Calculated properties

Al3As2Sb [Pmn21], (010) surface, 12.4 Å film by r²SCAN+rVV10 (remark: doubtful: it includes the strain energy of another functional's geometry) => surface energy σ 0.78 J m-2
Mg2AuGa2 [C2/m, #12], gold-site mercury, 1 in 6 by DFT (r2SCAN) => substitution energy E_sub 1.08 eV
Zr6NO2 [Pnnm], (001) surface, 14.6 Å film by hybrid DFT (HSE06) => vacuum work function 2.83 eV
CePd2In8 [C2/m] by hybrid DFT (HSE06) => calculated energy band gap 0.00 eV
MoW5Si2 [P-4m2] by PET-OMat-S (machine-learned potential) => shear modulus (VRH average) 147.3 GPa, Young's modulus (Voigt–Reuss–Hill average) 374.9 GPa, highest phonon frequency at q = 0 for the cell used in the calculation 315.9 cm⁻¹, mixing energy relative to Mo3Si and W3Si in the Pm-3n structure -0.064 meV atom⁻¹, ν_VRH 0.272, longitudinal wave velocity of the polycrystalline aggregate 5.652 km/s
CaAl2O4 [P21/m], P substituting for Al (site 1 of 2), 1 in 8 by DFT-PBEsol => calculated largest spacing between adjacent energy levels near the Fermi level 2.934 eV, calculated HOMO-LUMO energy gap ΔEHL 2.934 eV
BaIn2Sb [P4mm], neutral In-on-Ba antisite, 32-atom cell by DFT-PBEsol => near-Fermi-level density of states (DOS, window half-width ≈ 0.4 eV) 0.282 states/eV per atom
NaLiTiTeO6 [R3, #146] by MACE-MPA-0 (machine-learned potential) => E_form -2.13 eV atom⁻¹